Calculated properties

At the DFT-r2SCAN level, Lu substituting for Sr (LuSr) (site 1 of 2) in Sr6S5Se [C2/m] (1 in 24) shows a unit cell dimension a of 7.403 Å, a b-axis lattice constant of 12.83 Å, a lattice parameter c of 7.407 Å, a mean dopant-site bond length (CN = 6) of 2.810 Å and a volume change per atom of -1.749 %.

At the HSE06+D3(BJ) level, a sheet of GeBiTe3 [P-31m] (2 layers) shows a conduction band minimum below the vacuum level of 4.16 eV.

At the sX-LDA level, the (110) surface of Pb3Sn2S3Se2 [I4mm] (11.8 Å film) shows a calculated smallest valence-to-conduction band gap at the same k-point of 1.411 eV.

According to DFT-HSE06, a (0001) film of Ca2Mg4Zn (about 15 Å thick (on the ordered crystal's own axes)) has a DOS within ~0.2 eV of EF of 0.569 states/eV per atom.

According to WC, W6Mo(001) surface [I4/mmm] (11.0 Å film) has a DOS within ~0.2 eV of EF of 0.824 states/eV per atom.

According to r2SCAN+D3(BJ), a two-dimensional structure of USb2O6 [C2/m] (2 layers) has a calculated electronic band gap of 1.86 eV.

According to HISS, the (010) surface of ThZrTiO6 [Cm] (3.9 Å film) has a calculated smallest valence-to-conduction band gap at the same k-point of 6.218 eV.

At the DFT-r2SCAN level, Au substituting for Cu (AuCu) in Sr3Cu2Zn2Sb4 [P-3m1] (1 in 8) shows a unit cell dimension a of 4.532 Å, a lattice parameter c of 16.54 Å, a mean dopant-site bond length (CN = 3) of 2.724 Å and a volume change per atom of 0.607 %.

At the r2SCAN+SOC level, Bi substituting for Te (Bi_Te) (site 1 of 3) in a sheet of V2Te3 (16.7% Bi) shows a DOS within ~0.4 eV of EF of 0.521 states/eV per atom.

At the HISS level, BeZnS2 [Pna21] (remark: doubtful) shows a conduction-band effective mass of 0.44 m0.

At the DFT-r2SCAN level, a neutral vacant Cd site (VCd) (site 2 of 2) in Cd3SnS4 [P4/mmm] (32-atom cell) shows a mean radial displacement of the defect's first coordination shell (positive outward) of 0.127 Å and a largest displacement of a host atom of 0.168 Å.

At the DFT (LDA) level, Zr substituting for Ta (ZrTa) (site 1 of 2) in 6R-TaSe2 (1 in 8) shows a substitution energy E_sub of -1.33 eV.